Calculated properties

Br$_3$Ca$_4$I$_5$ (Cm, monoclinic) / PET-OMat-S (machine-learned potential) / E$_f$: -1.89 eV per atom
Ge$_2$Mo$_3$Si$_4$ (C2/m, monoclinic) / PBE / calculated energy band gap: 0.00 eV
AsGa$_2$InP$_2$ (Imm2, orthorhombic), (100) surface, 4.0 Å film / HSE06@PBE / electron affinity χ: 3.34 eV
AlGaP$_2$ (P3m1, trigonal), (11$\bar{2}$0) surface, 9.7 Å film / PBE0@PBE / E$_{vac}$ − E$_{VBM}$: 6.43 eV
C$_4$SiSn$_3$ (P$\bar{4}$3m, cubic), neutral vacant C site, 32-atom cell, from the pure elements / PBE (remark: doubtful: it includes the strain energy of another functional's geometry) / formation energy E$_f$: 1.34 eV
hafnium silicate (HfSiO$_4$) (F$\bar{4}$3m, cubic), (110) surface, 5.9 Å film / HSE06 / electron affinity χ: 2.76 eV
LuMg$_8$Rb$_2$Sb$_8$Y (C2/m, monoclinic) / PBEsol / transverse sound velocity v$_t$ of the polycrystalline aggregate: 2.364 km s⁻¹ / θ$_D$ from elastic constants: 254.2 K
Al$_2$N$_3$Sc (P$\bar{3}$m1, trigonal), neutral interstitial H atom, 36-atom cell / r2SCAN (remark: doubtful) / total spin moment per cell: 1 μB